Computed values

Formula & Case & Functional & Remark & Result \\
\hline
Cl-terminated Si(100)-(2×1) (one Cl per dimer atom) & etch step Cl2(g) → Cl (held as an anion, near the surface but with no covalent bond to it) + Cl (on the site's own Si and its neighbour Si), with the surface's Si-Si parted (the first reaction of Cl2 near the Si-Ge back bond of (*Ge)(*Si)(*SiCl)SiCl; Ge in place of one of the site's Si neighbours), computational cell spanning 1.18 nm² in the surface plane & transition-state theory on HSE06-D3(BJ)//r2SCAN+rVV10 & r2SCAN+rVV10 missed its lab check on barriers; another bond may react more easily & log10 of the reaction rate per free site in s⁻¹ from the gas phase at 1 Torr and 25 °C -8.9; log10 of the reaction rate per free site in s⁻¹ from the gas phase at 1 Torr and 250 °C -4.0; log10 of the reaction rate per free site in s⁻¹ from the gas phase at 1 Torr and 600 °C -1.3; log10 of the rate constant in s⁻¹ for passage from the adsorbed state through the TS at 25 °C -1.9; log10 of the rate constant in s⁻¹ for passage from the adsorbed state through the TS at 250 °C 3.9 \\
α-cristobalite SiO2(101) slab with 4.9 single Si–OH groups per square nanometer of surface & reaction O-Ta(NtBu)(NEtMe)2* + H2O → O-Ta(NtBu)(NEtMe)(OH)* + HNEtMe (co-reactant's ligand exchange; following O-H* + Ta(NtBu)(NEtMe)3 → O-Ta(NtBu)(NEtMe)2* + HNEtMe; the grafted Ta is bonded to one O of the surface), calculated in a cell of 1.63 square nanometers & transition-state theory on HSE06-D3(BJ)//r2SCAN+rVV10 & r2SCAN+rVV10 missed its lab check on barriers; a higher saddle may lie on the way; a lower path may exist; the products lie above the transition state; the reference surface relaxed to a lower form & log10 of the reaction rate per free site (s⁻¹) from the gas phase at 1 Torr and 100 °C 1.7; log10 of the reaction rate per free site (s⁻¹) from the gas phase at 1 Torr and 200 °C 1.4; log10 of the reaction rate per free site (s⁻¹) from the gas phase at 1 Torr and 300 °C 1.3; log10 of the reaction rate per free site (s⁻¹) from the gas phase at 1 Torr and 400 °C 1.2; lg(k/s⁻¹) for passage over the barrier from the adsorbed state at 100 °C 4.3; lg(k/s⁻¹) for passage over the barrier from the adsorbed state at 200 °C 5.8 \\
Ge(100)-(2×1), with one H on each dimer atom & reaction Ge-H* + GaMe3 → Ge-GaMe2* + CH4 (ligand exchange on a hydrogen-ended surface), 1.28 nm² cell & transition-state theory on ωB97M-V//r2SCAN+rVV10 & not checked against measurements & log10 of the reaction rate per free site in s⁻¹ from the gas at 1 Torr and 100 °C -9.5; log10 of the reaction rate per free site in s⁻¹ from the gas at 1 Torr and 200 °C -7.5; log10 of the reaction rate per free site in s⁻¹ from the gas at 1 Torr and 300 °C -6.1; log10 of the reaction rate per free site in s⁻¹ from the gas at 1 Torr and 400 °C -5.1; common logarithm of the rate constant in s⁻¹ for the adsorbed reactant to cross the barrier at 100 °C -3.7; common logarithm of the rate constant in s⁻¹ for the adsorbed reactant to cross the barrier at 200 °C -0.3 \\